Crystal	Symmetry	Method	Result
Mg5ZnGa4	P4/mmm	r2SCAN meta-GGA	hyperbolic bandwidth 0.00 eV; mean interband ε″ (800–2500 nm) 37
KNaZnS2	C2/c	r²SCAN+rVV10	K 3p orbital occupancy per atom 6.0; barycentre of the filled part of the K 3p band referenced to the valence band edge Ev -13.35 eV; Zn 3d orbital occupancy per atom 10; barycentre of the filled part of the Zn 3d band referenced to the valence band edge Ev -5.69 eV; S 3p orbital occupancy per atom 5.3; barycentre of the filled part of the S 3p band referenced to the valence band edge Ev -1.48 eV
PtRh₅Te₈ (platinum rhodium telluride)	F-43m	r2SCAN meta-GGA	mean Bader basin volume V_Bader of Pt 27.2 Å³; mean Bader basin volume V_Bader of Rh 18.9 Å³; mean Bader basin volume V_Bader of Te 26.5 Å³
KCdSnBr₅ (potassium cadmium tin bromide)	C2/c	r²SCAN+rVV10	Sn 5p orbital occupancy per atom 1.4; Br 4p orbital occupancy per atom 5.5; barycentre of the filled part of the Br 4p band referenced to the valence band edge Ev -2.46 eV
BaUTe4	C2/m	r²SCAN+rVV10	saturation magnetic polarisation Js 0.13 T; spin polarization P at the Fermi energy 83 %
Na₂SrCdAs₂ (sodium strontium cadmium arsenide)	Pmc2₁	r²SCAN+rVV10	electron effective mass m* 0.10 m_e
EuO₈P₂Ru	C2/m	r2SCAN meta-GGA	V/N 12.4 Å³/atom
Ba₂HfO₂S₂	I4/mmm	r2SCAN meta-GGA	formation energy -2.93 eV per atom
Co₂HfIn intermetallic	P4/mmm	r2SCAN meta-GGA	ρλ along the worst axis 59.4 ×10⁻¹⁶ Ω m²
Ge₃SSe₄Y₈	R-3m	r2SCAN meta-GGA	principal component of the electric field gradient at the germanium site -0.75 ×10²¹ V/m²; quadrupole asymmetry parameter for germanium 0.57; abs(CQ) for Ge 3.54 MHz; frequency of the uppermost Ge NQR line 0.574 MHz; principal component of the electric field gradient at the sulfur site 1.07 ×10²¹ V/m²; quadrupole asymmetry parameter for sulfur 0.00
Zr5TiZn6	Cmmm	r2SCAN meta-GGA	shear modulus G 51.4 GPa; Young's modulus E 134 GPa; Poisson's ratio 0.30; theoretical density 6.95 g/cc; bulk modulus (K) 112 GPa; universal elastic anisotropy (AU) 1.6
C₁₀H₇NS	P-1	r²SCAN+rVV10	elastic stiffness constant C44 6.3 GPa; elastic stiffness constant C55 5.6 GPa; elastic stiffness constant C66 5.0 GPa; elastic stiffness constant C14 0.4 GPa; elastic stiffness constant C15 0.0 GPa; elastic stiffness constant C16 -1.1 GPa